{"compound": "aqueous [Mn(NH3)5(H2O)]²⁺", "system": "octahedral, sextet", "method": "B3LYP-D4/C-PCM with no outer waters", "shortest bond length from Mn to ammonia [Å]": 2.273, "longest bond length from Mn to ammonia [Å]": 2.286, "Mn–O(H2O) bond length [Å]": 2.360}